{"formula": "Sr2C2S", "sg": "Cmme", "case": "start: HSE06", "xc": "derived from G0W0@HSE06", "ΔEg (G₀W₀ − HSE06) [eV]": 1.37}
{"formula": "LiTaO3", "sg": "Im-3", "xc": "DFT-r2SCAN", "net spin moment [μB per atom]": 0.00}